Simulation summary

formula & symmetry & functional & result \\
\hline
Mg2MoO4 & P4122 & r2SCAN+U & effective hole mass parallel to the ab plane 49 m0; m$_h$* along c 3.5 m0 \\
Sr$_5$Cd$_3$ & I4/mcm & r2SCAN & E$_{form}$ -0.26 eV atom⁻¹ \\